TaMoC<sub>2</sub> (#187), V<sub>Mo</sub><sup>×</sup>, vs. pure elements, 36 atoms/cell by DFT (PBEsol) => formation energy 6.18 eV
Sn<sub>2</sub>GeSi<sub>11</sub>C<sub>2</sub> (#8) by optB88-vdW (remark: doubtful: it includes the strain energy of another functional's geometry) => energy of mixing from Ge3Si11C2 and Sn3Si11C2 in the Cm structure 35.55 meV/atom